Simulation summary

strontium calcium silicide SrCaSi (P4_2/mmc)
functional: r2SCAN
formation energy: -0.5 eV per atom

ordered SnSi1.5Ge0.5C2 (R3m)
functional: HSE06
formation energy: 0.5 eV per atom

scandium indium tin carbide Sc4InSnC2 (P-6m2)
functional: HSE06
formation energy: -0.8 eV per atom

ruthenium germanide Ru2Ge (P-62m)
functional: r2SCAN
formation energy: 0.0 eV per atom

SnGeO4 (P-421m)
functional: r2SCAN+rVV10
formation energy: -1.9 eV per atom

thallium lead chloride Tl2PbCl4 (C2/m)
functional: HSE06
formation energy: -1.1 eV per atom

intermetallic Y2PdAl6 (P-3m1)
functional: HSE06
remark: doubtful: it includes the strain energy of another functional's geometry
formation energy: -0.6 eV per atom

Sr2BaCaMg2P2As2 (Cm)
functional: PBEsol
formation energy: -1.1 eV per atom